DFT results

compound & system & functional & remark & result \\
\hline
non-crystalline In–Ga–Zn oxide with [In]:[Ga]:[Zn] = 1:3:2 & O atom (bonded to 1 In and 2 Ga; 2.67 Å from the defect) at interstitial H (charge +1; as a hydroxyl; nearest metals Ga at 2.5 Å, Ga at 2.6 Å, In at 2.9 Å, In at 3.3 Å and Zn at 3.5 Å) & HSE06 on r2SCAN geometries & such values missed their lab check; a learned potential made the glass & C_Q (e²qQ/h) of ¹⁷O 4.24 MHz \\
amorphous In-Ga-Zn oxide (In:Ga:Zn = 2:1:1) & O atom (bonded to 2 In, 1 Ga and 1 Zn; 2.88 Å from the defect) at interstitial H (charge -1; as H on metal; nearest metals In at 1.8 Å, Ga at 2.6 Å, Zn at 2.7 Å, Zn at 2.7 Å and In at 2.7 Å) & HSE06 on r2SCAN geometries & such values missed their lab check; a learned potential made the glass; usually not the lowest form at this charge; includes a lasting rearrangement of the glass; the sign means little, as η is near 1 & C_Q (e²qQ/h) of ¹⁷O -2.96 MHz \\
non-crystalline In–Ga–Zn oxide with [In]:[Ga]:[Zn] = 5:1:3 & O atom (bonded to 3 In and 1 Ga at 1.97 to 2.40 Å), defect-free, quenched sample 4 & LAK on r2SCAN geometries & such values missed their lab check; a learned potential made the glass & C_Q (e²qQ/h) of ¹⁷O -2.42 MHz \\
InGaZnO$_4$ (amorphous, quench rate = 270 K/ps) & O atom (bonded to 1 In, 1 Ga and 2 Zn at 1.88 to 2.39 Å), defect-free, quenched sample 5 & LAK on r2SCAN geometries & such values missed their lab check; a learned potential made the glass & C_Q (e²qQ/h) of ¹⁷O -1.06 MHz \\
amorphous In-Ga-Zn oxide (In:Ga:Zn = 4:2:3) & O atom (bonded to 2 In, 1 Ga and 1 Zn at 1.89 to 2.32 Å), defect-free, quenched sample 2 & r²SCAN & such values missed their lab check; a learned potential made the glass & C_Q (e²qQ/h) of ¹⁷O -3.45 MHz; asymmetry parameter of the nuclear quadrupole interaction 0.50 \\
amorphous In-Ga oxide (In:Ga = 3:1) & O atom (bonded to 1 In and 2 Ga; 3.86 Å from the defect) at an O vacancy (charge +2; the missing O was bonded to 3 In and 1 Ga; nearest metals In at 2.2 Å, Ga at 2.3 Å, In at 2.3 Å, In at 2.8 Å and Ga at 3.1 Å) & LAK on r2SCAN geometries & such values missed their lab check; a learned potential made the glass & C_Q (e²qQ/h) of ¹⁷O 5.21 MHz \\
amorphous In-Ga-O with In:Ga = 1:2 & O atom (bonded to 3 Ga at 1.85 to 1.93 Å), defect-free, quenched sample 2 & LAK on r2SCAN geometries & such values missed their lab check; a learned potential made the glass & C_Q (e²qQ/h) of ¹⁷O 4.47 MHz \\
non-crystalline In–Ga–Zn oxide with [In]:[Ga]:[Zn] = 1:1:4 & O atom (bonded to 4 Zn; 2.64 Å from the defect) at interstitial H (charge -1; as H on metal; nearest metals Zn at 1.7 Å, Zn at 1.8 Å, Zn at 2.4 Å, Zn at 2.6 Å and Zn at 2.6 Å) & LAK on r2SCAN geometries & such values missed their lab check; a learned potential made the glass; usually not the lowest form at this charge & C_Q (e²qQ/h) of ¹⁷O 2.91 MHz \\
amorphous Ga-Zn-O with Ga:Zn = 2:1 & O atom (bonded to 2 Ga and 1 Zn; 2.70 Å from the defect) at an O vacancy holding one H (charge -1; as H on metal; the missing O was bonded to 2 Ga and 1 Zn; nearest metals Ga at 1.3 Å, Ga at 2.0 Å, Zn at 2.1 Å, Ga at 3.1 Å and Ga at 3.3 Å) & LAK on r2SCAN geometries & such values missed their lab check; a learned potential made the glass; metals trap two of the electrons, and in HSE06 such forms are almost never as stable as charge +1 & C_Q (e²qQ/h) of ¹⁷O 4.53 MHz \\
non-crystalline In–Ga–Zn oxide with [In]:[Ga]:[Zn] = 5:1:6 & O atom (bonded to 1 Ga and 2 Zn; to 1 In, 1 Ga and 1 Zn without the defect; 2.22 Å from the defect) at an O vacancy (charge 0; the missing O was bonded to 1 In, 1 Ga and 2 Zn; nearest metals Ga at 1.5 Å, In at 2.0 Å, Zn at 2.1 Å, Zn at 2.8 Å and Zn at 2.9 Å) & HSE06 on r2SCAN geometries & such values missed their lab check; a learned potential made the glass & C_Q (e²qQ/h) of ¹⁷O 4.60 MHz \\
amorphous In-Zn-O with In:Zn = 1:1 & O atom (bonded to 3 In and 1 Zn; 3.07 Å from the defect) at an O vacancy holding one H (charge +1; as H on metal; the missing O was bonded to 3 In and 1 Zn; nearest metals Zn at 1.9 Å, In at 2.2 Å, In at 2.6 Å, In at 2.7 Å and Zn at 2.7 Å) & LAK on r2SCAN geometries & such values missed their lab check; a learned potential made the glass & C_Q (e²qQ/h) of ¹⁷O -2.55 MHz \\
Ga$_2$O$_3$ in the amorphous state & O atom (bonded to 3 Ga; 3.11 Å from the defect) at an O vacancy holding two H (charge +2; as one H on metal and a hydroxyl; the missing O was bonded to 3 Ga; nearest metals Ga at 1.8 Å, Ga at 1.9 Å, Ga at 2.4 Å, Ga at 3.1 Å and Ga at 3.5 Å) & LAK on r2SCAN geometries & such values missed their lab check; a learned potential made the glass & C_Q (e²qQ/h) of ¹⁷O 5.94 MHz \\
amorphous In-Zn-O with In:Zn = 1:5 & O atom (bonded to 1 In and 3 Zn at 1.93 to 2.26 Å), defect-free, quenched sample 1 & r2SCAN with semicore states & such values missed their lab check; a learned potential made the glass; the sign means little, as η is near 1 & C_Q (e²qQ/h) of ¹⁷O -0.78 MHz \\
amorphous Ga-Zn-O with Ga:Zn = 5:1 & O atom (bonded to 3 Ga; 3.29 Å from the defect) at an O vacancy holding one H (charge -1; as H on metal; the missing O was bonded to 2 Ga and 1 Zn; nearest metals Ga at 1.2 Å, Ga at 1.8 Å, Zn at 2.5 Å, Ga at 3.3 Å and Ga at 3.3 Å) & HSE06 on r2SCAN geometries & such values missed their lab check; a learned potential made the glass; metals trap two of the electrons, and in HSE06 such forms are almost never as stable as charge +1 & C_Q (e²qQ/h) of ¹⁷O 5.07 MHz \\
non-crystalline In–Ga–Zn oxide with [In]:[Ga]:[Zn] = 1:1:2 & O atom (of a hydroxyl; neighbours Zn at 1.93 Å (which has 4 O), Ga at 1.99 Å (5 O); H at 0.991 Å; 0.99 Å from the defect) at interstitial H (charge -1; as a hydroxyl; nearest metals Zn at 2.3 Å, Zn at 2.3 Å, Ga at 2.5 Å, Ga at 2.8 Å and In at 3.0 Å) & LAK on r2SCAN geometries & such values missed their lab check; a learned potential made the glass; metals trap two of the electrons, and in HSE06 such forms are almost never as stable as charge +1 & C_Q (e²qQ/h) of ¹⁷O -4.64 MHz; asymmetry parameter of the nuclear quadrupole interaction 0.51 \\
amorphous In-Zn oxide (In:Zn = 1:3) & O atom (bonded to 1 In and 4 Zn; 2.79 Å from the defect) at an O vacancy holding two H (charge 0; as two H on metals; the missing O was bonded to 1 In and 3 Zn; nearest metals Zn at 1.9 Å, Zn at 2.1 Å, Zn at 2.2 Å, In at 2.3 Å and Zn at 3.0 Å) & r²SCAN & such values missed their lab check; a learned potential made the glass; the sign means little, as η is near 1 & C_Q (e²qQ/h) of ¹⁷O 1.76 MHz; asymmetry parameter of the nuclear quadrupole interaction 0.95 \\